DFT results

Ge-on-In substitutional defect near the amorphous HfO2/amorphous In2O3 heterointerface, within non-crystalline In2O3, 3.1 Å from interface no. 1 by HISS (remark: one site in one model; a metastable level in HSE06; includes a wider rearrangement of the stack; the same calculation in HSE06 missed its lab check) -> defect level (+2/+1) above EV of a-In2O3 1.19 eV